{"formula": "AgAlTe2", "sg": "I-42d", "case": "(102) surface, ending in Te over Ag2Al2Te2", "xc": "r2SCAN+rVV10", "surface energy γ [J/m²]": 0.48}
{"formula": "Ca4MnF10 (calcium manganese fluoride)", "sg": "No. 166", "case": "(01-15) face, outermost layer 5 F, subsurface Ca4Mn", "xc": "r2SCAN+U", "surface energy γ [J/m²]": 0.47}
{"formula": "CaSc4Rh5 intermetallic", "sg": "No. 123", "case": "(101) face, outermost layer a half layer of CaRh, subsurface ScRh", "xc": "r2SCAN", "surface energy γ [J/m²]": 1.99}
{"formula": "HfTe3", "sg": "P21/m", "case": "(100) surface, ending in Te over Hf", "xc": "r2SCAN+rVV10", "surface energy γ [J/m²]": 0.36}
{"formula": "MoN (molybdenum nitride)", "sg": "No. 194", "case": "(10-10) face, outermost layer N, subsurface 2 Mo", "xc": "r2SCAN", "surface energy γ [J/m²]": 2.22}
{"formula": "Fe7Al2", "sg": "P-3m1", "case": "(10-10) surface, ending in half a plane of Fe over Fe2Al", "xc": "r2SCAN", "surface energy γ [J/m²]": 2.49}
{"formula": "K2(H6TeO6)(SeO4)", "sg": "No. 15", "case": "(11-1) face, outermost layer KO (out of KO2), subsurface O (out of OSe), Se (out of OSe), O, H, O (out of KO2) and 2 H", "xc": "r2SCAN", "surface energy γ [J/m²]": 0.32}
{"formula": "RhIn3 intermetallic", "sg": "No. 136", "case": "(001) face, outermost layer In, subsurface RhIn", "xc": "r2SCAN", "surface energy γ [J/m²]": 1.00}
{"formula": "BaIrF6 (barium iridium fluoride)", "sg": "No. 148", "case": "(10-10) face, outermost layer F, subsurface a half layer of F and F", "xc": "r2SCAN", "surface energy γ [J/m²]": 0.34}
{"formula": "CaVO2 (calcium vanadium oxide)", "sg": "No. 166", "case": "(01-15) face, outermost layer a half layer of O, subsurface a half layer of V, a half layer of O and Ca", "xc": "r2SCAN+U", "surface energy γ [J/m²]": 1.74}
{"formula": "Ba5Fe4S11 (barium iron sulfide)", "sg": "No. 31", "case": "(100) face, outermost layer S, subsurface Ba and BaS", "xc": "r2SCAN+rVV10", "surface energy γ [J/m²]": 0.62}
{"formula": "Sc3SbSe2", "sg": "No. 15", "case": "(131) face, outermost layer Sc3SbSe2, subsurface Sc3SbSe2", "xc": "r2SCAN", "surface energy γ [J/m²]": 0.47}